At the HSE06 (partly with r2SCAN force constants) + T-matrix and Boltzmann transport level, ruthenium substituting for silicon in 4H-SiC [P6$_3$mc] (4H, Si(h) site, neutral defect, directionally averaged) (remark: the same calculation in r2SCAN missed its lab check; from a small supercell, whose images affect the defect strongly) shows a defect concentration n$_d$ that lowers κ$_L$ by 10% at 300 K of 1.3e+18 cm^-3 and a defect concentration n$_d$ that lowers κ$_L$ by 50% at 300 K of 4.8e+19 cm^-3.
At the r2SCAN + T-matrix and Boltzmann transport level, carbon substituting for nitrogen in w-AlN (q = -1, without phonon-carrier scattering, orientational average) (remark: this method missed its lab check on dopants that give free carriers; the defect's scattering is probably a little low; the change in the bonds probably reaches beyond the atoms calculated) shows a defect concentration n$_d$ that lowers κ$_L$ by 10% at 300 K of 7.9e+19 cm^-3.
At the HSE06 (partly with r2SCAN force constants) + T-matrix and Boltzmann transport level, interstitial Zn in C [Fd-3m] (charge +2, no free-carrier scattering) (remark: the same calculation in r2SCAN missed its lab check on dopants that give free carriers; may not be converged in the phonon mesh; from a small supercell, whose images affect the defect strongly) shows a defect concentration n$_d$ that lowers κ$_L$ by 10% at 300 K of 7.9e+17 cm^-3 and a defect concentration n$_d$ that lowers κ$_L$ by 50% at 300 K of 1e+19 cm^-3.